Calculations on Al on B's site next to N on B's site in h-BN (P63/mmc) (at the measured lattice, charge +2, atom: B with 3 N at 1.41 to 1.51 Å, 2.5 Å from the defect) with r2SCAN yield a ground-state q<sub>Bader</sub>(B) of 2.21 e and a Bader charge difference Δq of B (defective minus pristine crystal) of -0.01 e.